At the ωB97X-D3(BJ) level, the reactant complex (RC) of the protolysis MoOCl₄(g) + PH₃(g) → MoO(PH₂)Cl₃(g) + HCl(g) (spin multiplicity 1) shows a H–Cl distance (bond formed in the reaction) of 3.32 angstrom and a Mayer bond order of the H–Cl bond formed in the reaction of 0.00.
According to optB86b-vdW on r2SCAN geometries, vacancy-mediated titanium diffusion in ZrC [Fm-3m] (substitutional on the Zr site, paired with a Zr vacancy, chemical potentials limited by the elemental phases or spontaneous vacancy formation, competing compounds neglected) (remark: the same calculation in r2SCAN missed its lab check; a lower path may be missing; diffusion in real samples may be far faster) has a Q with thermal equilibrium vacancies (Zr-rich limit) of 12.17 eV and a Q with thermal equilibrium vacancies (C-rich limit) of 10.98 eV.
According to transition-state theory with Eckart tunneling on r2SCAN-D4//ωB97X-D3(BJ), the protolytic elimination of HCl from Zr(CH₃O)₂Cl₂ + CH₃OH to form Zr(CH₃O)₃Cl in the gas phase (remark: the same calculation in ωB97M-V missed its lab check on rates) has a log10 k at 100 °C (high-pressure limit, k in cm³ molecule⁻¹ s⁻¹) of -15.3, a log10 k at 200 °C (high-pressure limit, k in cm³ molecule⁻¹ s⁻¹) of -15.1, a log10 k at 300 °C (high-pressure limit, k in cm³ molecule⁻¹ s⁻¹) of -15.0 and a log10 k at 400 °C (high-pressure limit, k in cm³ molecule⁻¹ s⁻¹) of -14.9.
According to optB86b-vdW on r2SCAN geometries, solute Fe atoms in Ni₂Si [Pnma] (rich limits from the elemental reference phases or the onset of spontaneous vacancy formation, neglecting secondary compound phases) (remark: the same calculation in r2SCAN missed its lab check) has a Q (V_Ni mechanism, equilibrium, Ni-rich, from the most stable site) of 2.74 eV and an equilibrium activation energy Q for diffusion via Ni vacancies in the Si-rich limit, measured from its lowest-energy site of 1.60 eV.
According to HSE, a defect pair of yttrium incorporated on the aluminum sublattice and boron incorporated on the aluminum sublattice in wurtzite AlN [P6₃mc] (charge +1, spin 1/2, about Cs symmetry, nucleus: Al with 4 N at 1.87 to 1.94 Å, 1.94 Å from the atom with the most spin) has a ²⁷Al quadrupolar coupling constant of 6.69 MHz, a η_EFG of 0.02, a Voronoi atomic spin population ρ of 0.000 electrons, a l = 0 projected spin population in the atom's PAW sphere of -0.003 electrons, a l = 1 component of the spin population in the atom's PAW sphere of -0.005 electrons and a d-orbital spin population in the atom's PAW sphere of 0.003 electrons.
According to r²SCAN, TiSi₂ [Cmcm] (C49 structure, axes a < c < b, shear on (010) along [100], all other stresses relaxed) (remark: not checked against measurements; in r2SCAN an instability sets in before the peak) has an engineering shear strain γ at the ideal shear strength of 21 %.
At the HSE06 (partly with r2SCAN force constants) + T-matrix level, beryllium incorporated on the hafnium sublattice in m-HfO₂ (charge state -2, Be relaxed off-center, resembling an interstitial–vacancy pair) (remark: not checked against measurements; the defect's scattering is probably a little low; a charged defect's resonance can depend on the cell's size; the host's anharmonic force constants fit less well than usual) shows a first (lowest) phonon-scattering resonance frequency, from phase shifts, whether sharp or broad of 4.4 THz.
According to RPBE//rev-vdW-DF2, the reaction Cu(iPr-amd)* → Cu(CH3CH(CH2)NC(CH3)NCH(CH3)CH3)* + H* on Al-terminated θ-CuAl2(001) precovered with 2.7 CH3CH(CH2)CH3 per nm² (1.83 nm² cell, iPr-amd: N,N'-diisopropylacetamidinate) (remark: the surface itself rearranges; the layer rearranges into a lower form than its reference; counts from the reactant's rearranged layer; the search may have missed a lower arrangement of the layer) has an intrinsic activation energy of the surface step, from the adsorbed reactant of 1.90 eV.
According to harmonic transition-state theory on rev-vdW-DF2, the reaction SiCl2I2* → SiClI2* + Cl* on Si-terminated HfSi(210) (axes b < c < a) (remark: this method missed its lab check on barriers; a pose with a barely broken bond is lower; it probably has a faster way to split) has a log10 of the forward rate coefficient in s⁻¹ at 200 °C of 11.6, a log10 of the forward rate coefficient in s⁻¹ at 300 °C of 11.9 and a log10 of the forward rate coefficient in s⁻¹ at 400 °C of 12.0.
According to r2SCAN+rVV10, an N atom (in C7H18NSi, which has no bond to the surface; bonded to H, 2 C and Si; donating an H bond to O) of reacted trimethyl(pyrrolidino)silane (turned into C7H18NSi (with H from the slab, with no bond to the surface)) on hydroxylated (001) surface of anatase TiO₂ with 4.7 terminal OH groups per nm² (0.78 nm⁻² coverage) (remark: the real surface's full reconstruction is left out; other products may be lower) has a length of the N–H bond of 1.06 angstrom, a shortest N–C bond of 1.51 angstrom, a longest N-C bond distance of 1.52 angstrom, a length of the N–Si bond of 1.84 angstrom, a hydrogen-bond distance from the donated H to the O acceptor of 1.60 angstrom and a Δz above the uppermost heavy atom of the adsorbate-free surface of 2.2 angstrom.
At the HSE level, Ag on Zn's site next to a vacancy of Zn in zinc-blende ZnS [F-43m] (in its lowest form at each charge) (remark: not checked against measurements) shows a defect relaxation volume in charge state -1 at EF = E_VBM of 4.9 Å3, an Ω_rel for q = -1 with EF at the conduction-band minimum of -5.2 Å3, a (dE_f/dε_∥)_min over orientations, (001) biaxial strain, tension positive, q = -1, EF = E_VBM of -52 meV/%, a largest (most positive) strain derivative of the formation energy among defect orientations, (001) biaxial tension, charge state -1, Fermi level at the valence band maximum of 49 meV/%, a strain sensitivity of the defect formation energy under [110] uniaxial tensile stress, signed minimum over orientations (q = -1, Fermi level at VBM) of -38 meV/% and a strain coefficient of the formation energy (tension positive) for uniaxial loading along [110] with free lateral relaxation, most positive over orientations, charge -1, Fermi level at EV of 64 meV/%.
According to r2SCAN+rVV10//rev-vdW-DF2, the reaction Ru(acac)3* → Ru(acac)2* + acac* on Ru(0001) precovered with 5.7 NH per nm² (1.59 nm² cell, acac: acetylacetonate) (remark: the same calculation in rev-vdW-DF2 missed its lab check on clean surfaces' barriers; the barrier may be far too high, as the path may not begin at the reactant's lowest pose; DFT didn't follow the whole path) has an intrinsic activation energy of the surface step, from the adsorbed reactant of 0.89 eV.
At the HSE06 on r2SCAN geometries level, SrTiO₃ in the cubic Pm-3m structure with 6.25% of the Ti atoms replaced by Si (1.0×10²¹ cm⁻³) (non-SOC calculation, ordered array of neutral impurities, host at its undoped r2SCAN lattice constants) (remark: not checked against measurements) shows an EV(doped) − EV(undoped) with the host cores aligned of 0.059 eV, a valence-band-edge spectral weight after doping of 98 %, a Si character of the VBM of 0.0 %, a shift of the conduction band minimum on doping, referenced to the host atomic cores of 0.032 eV, a remaining spectral weight at the bottom of the conduction band of 89 % and a proportion of the CBM wavefunction residing on Si of 0.1 %.
According to HSE, beryllium incorporated on the germanium sublattice in cristobalite-like GeSe₂ [I-42d] (using elemental reference phases for the atomic chemical potentials) (remark: not checked against measurements) has a defect formation energy at mid-gap of 0.20 eV, an equilibrium charge state for a mid-gap Fermi level of -2 e, a formation energy (charge 0, Fermi level at VBM) of 0.41 eV and a formation energy (charge -2, Fermi level at VBM) of 2.64 eV.
According to harmonic transition-state theory on r2SCAN+rVV10//rev-vdW-DF2, the elementary step CH₃CH(CH₃)OH* → CH₃C(CH₃)OH* + H* on Br-covered Mo(110) with 5.3 preadsorbed Br atoms per nm² (lateral cell area: 1.12 nm²) (remark: the same calculation in rev-vdW-DF2 missed its lab check on clean surfaces' barriers; the layer rearranges into a higher form than its reference, and a lower one may exist; may be too fast, as any rise to the separated fragments isn't counted) has a log10 of the forward rate coefficient in s⁻¹ at 200 °C of 0.5, a log10 of the forward rate coefficient in s⁻¹ at 300 °C of 2.6, a log10 of the forward rate coefficient in s⁻¹ at 400 °C of 4.1 and a log10 of the reactive sticking coefficient at 300 °C, neglecting site blocking by the layer of -7.3.
At the level of a mean-field microkinetic model on rev-vdW-DF2 (worse than guessing on published processes), thermal ALD of Ni on Ni(111) from Ni(iPr-dad)2, then H₂O (doses: 10 Pa for 2 s then 100 Pa for 10 s, with 5 s purges, iPr-dad: 1,4-diisopropyl-1,4-diazabutadiene) (remark: this model missed its lab check; may miss an oxide, with no Hubbard U; the model has no sink for the precursor's carbon, so any that stays limits growth; no sign that the precursor is stable; rests on which adsorbates are assumed to crowd each other; the precursor may go on decomposing, so the real window may end far lower; the film may be impure) shows a highest temperature of the ALD window, scanned from 50 to 400 °C of 400 °C.